When a neutral Pt-on-Ag antisite (site 3 of 7) in Pt5Ag7 [Pm] (36-atom cell) is calculated with TM, the density of states N(E) averaged over approximately E_F ± 0.4 eV is 0.539 states/eV per atom. When a neutral N vacancy (site 1 of 4) in Zr3Nb5C4N4 [P1] (32-atom cell) is calculated with DFT (PBEsol), the density of states N(E) averaged over approximately E_F ± 0.4 eV is 0.344 states/eV per atom. We ran DFT (PBEsol) on Au_Ir in monoclinic Y2IrSi [C2] (1 of 7 replaced) and found that its density of states N(E) averaged over approximately E_F ± 0.4 eV is 0.737 states/eV per atom. We ran r2SCAN meta-GGA on C_i^0 in orthorhombic SrZn [Pnma] (32-atom supercell) and found that its density of states N(E) averaged over approximately E_F ± 0.4 eV is 0.747 states/eV per atom. When Bi_Sn in tetragonal Mg7InSn2 [I4/mmm] (doped with 25% bismuth) is calculated with rev-vdW-DF2, the density of states N(E) averaged over approximately E_F ± 0.4 eV is 0.304 states/eV per atom. When monoclinic Zr10MnSb5 [C2] is calculated with r2SCAN meta-GGA, the density of states N(E) averaged over approximately E_F ± 0.4 eV is 0.747 states/eV per atom, the electron spin polarization in an energy window around E_F is 0.04 % and the maximum local spin moment is 3.678 μ_B. We ran DFT (PBEsol) on V_Ge^0 in tetragonal Hf2GeAs3 [P-4m2] (24-atom supercell) and found that its density of states N(E) averaged over approximately E_F ± 0.4 eV is 0.305 states/eV per atom. When Mg4PtCu [I422] is calculated with HSE06 hybrid DFT, the density of states N(E) averaged over approximately E_F ± 0.4 eV is 0.348 states/eV per atom. When Bi_Ti (11-fold site) in hexagonal Ti2Sn [P63/mmc] (1 of 24 replaced) is calculated with vdW-DF3-opt2, the density of states N(E) averaged over approximately E_F ± 0.4 eV is 0.993 states/eV per atom. When a neutral Co-on-Ni antisite in MgCoNi2C [P4/mmm] (30-atom cell) is calculated with HSE12s, the density of states N(E) averaged over approximately E_F ± 0.4 eV is 0.284 states/eV per atom. We ran DFT (PBEsol) on B_i^0 in cubic V4AlSe8 [F-43m] (26-atom supercell) and found that its density of states N(E) averaged over approximately E_F ± 0.4 eV is 0.404 states/eV per atom, its electron spin polarization in an energy window around E_F is 13.29 %, its total spin moment per cell is 4.929 μ_B and its maximum local spin moment is 1.048 μ_B. When In substituting for Ru (site 1 of 2) in 9R-BaRuO3 [R-3m] (1 in 6) is calculated with r2SCAN meta-GGA, the density of states N(E) averaged over approximately E_F ± 0.4 eV is 0.572 states/eV per atom.